a-HfO2 with a surface OH coverage of 6.7 per nm², reaction [C7H17NO2Si]H* + Hf(NMe2)4 → [C7H17NO2Si]Hf(NMe2)3* + HNMe2 (Hf(NMe2)4 = tetrakis(dimethylamido)hafnium) at a full inhibitor layer of (3-aminopropyl)triethoxysilane (bound by APTES + H* → SiC7H18NO2* + C2H6O; 1.7 per nm²), supercell area of 1.19 nm² / optB88-vdW//r2SCAN+rVV10 (remark: not checked against measurements; one patch of a glass that a learned potential made) / transition-state energy (relative to the separated reactants): -0.40 eV / activation barrier (from the adsorbed state): 0.80 eV / reaction energy (from the separated reactants to the adsorbed products): -1.02 eV / reaction energy (from the separated reactants to the separated products): -0.50 eV
clean (100) surface of TiN, reaction [C8H17O3P]H* + MoO2Cl2 → [C8H17O3P]MoOCl2(OH)* at a full inhibitor layer of octylphosphonic acid (bound by OctPO3H2 → PC8H18O3* + ½ H2; 5.0 per nm²), supercell area of 1.78 nm² / optB88-vdW//r2SCAN+rVV10 (remark: not checked against measurements; the top may be a constrained point on the way into the layer; the top may be too high) / transition-state energy (relative to the separated reactants): -0.03 eV